First-principles data

Cs2PtF4Cl2 (space group I4/mmm), under uniaxial strain of +2% in the [001] direction, other dimensions fixed; GGA-PBEsol (remark: without LO-TO splitting); highest phonon wavenumber at q = 0 (without LO–TO splitting) 553 cm^-1
NiAlIn (space group F-43m); MS1; cell volume per atom 17.1 Å^3/atom
L12 TiAl3 (space group Pm-3m), +1% uniaxial deformation along [110]; GGA-PBEsol; cell volume per atom 15.5 Å^3/atom
SrS3 (space group Aea2); PBEsol+D3(BJ); minimum optical phonon frequency ω_min at the Γ point (imaginary modes negative) 55.09 cm^-1
CuMoO4-III (space group P-1), under biaxial strain of -1.5% in the (010) plane; r²SCAN (remark: not the ground state; doubtful: two programs disagree under PBEsol); magnetization M 0.17 Bohr magnetons per atom
CsCaCO3F (space group P-6m2); HSE06+BSE; lowest direct exciton binding energy 1.831 eV; refractive index at 589 nm including excitonic effects 1.702
BSe (space group R-3m); HSE06+D3; cell volume per atom 16.4 Å^3/atom
RbGaBr6 (space group P1); GGA-PBEsol; E_form -1.06 eV/atom
Mg4LaAg (space group P4/mmm), in the Mg4ScAg lattice; HSE (remark: without LO-TO splitting); highest phonon wavenumber at q = 0 (without LO–TO splitting) 276 cm^-1
KBa2SbO (space group P4/mmm); HSE; cell volume per atom 30.7 Å^3/atom
beta-cristobalite SiO2 (space group I-42d); DD-PBE0; calculated band-gap energy 10.44 eV; vs experiment: SiO2 (amorphous, fused silica): band gap 8.9 eV
InSbSSe2 (space group P3m1), [11-20]–[1-100] shear strain: +4.5%; HSE06+D3(BJ); calculated direct band gap 0.782 eV; E_strained − E_unstrained 3.733 meV per atom; shear stress 1.004 GPa
W3VCN (space group Imm2), under biaxial strain of +3% in the (010) plane; r²SCAN; first-shell C bond distance (max.) 2.171 angstrom; lattice strain perpendicular to the (010) planes -1.121 %
Pd3Nb2O8 (space group P-1), in the Cu3Nb2O8 lattice; SevenNet-l3i5 (machine-learned potential); minimum optical phonon frequency ω_min at the Γ point (imaginary modes negative) 89.78 cm^-1
Zr2Pt2GaAs (space group I-42d); PET-OMat-S (machine-learned potential); K0 140 GPa
Sn3GeC4 (space group Amm2); r²SCAN; mean Sn–neighbor distance (4 nearest neighbors) 2.171 angstrom
TaBS (space group R-3m); BEEF-vdW; cell volume per atom 14.7 Å^3/atom
MgCdSi2Sb2As2 (space group C2); HSE; cell volume per atom 26.8 Å^3/atom
TaMoW3 (space group I4mm); HSE (remark: doubtful: it includes the strain energy of another functional's geometry); E_form -0.09 eV/atom
BaNbRhAs2 (space group I-4m2); MACE-MPA-0 (machine-learned potential); minimum optical phonon frequency ω_min at the Γ point (imaginary modes negative) 49.29 cm^-1
Cu2TiSe3 (space group C2/m); r²SCAN; cell volume per atom 19.5 Å^3/atom
W2GaC (space group R3m); GGA-PBEsol; cell volume per atom 12.9 Å^3/atom
Pb4As2ClBr (space group P2/m); GGA-PBEsol; E_form -0.44 eV/atom
RbAg3Te2 (space group P-3m1), +1.6% biaxial strain in the (0001) plane; r2SCAN+D4; minimum optical phonon frequency ω_min at the Γ point (imaginary modes negative) 37.26 cm^-1; direction-averaged optical dielectric constant 5.299; isotropically averaged refractive index n(λ → ∞) 2.302; birefringence (ne − no) -0.120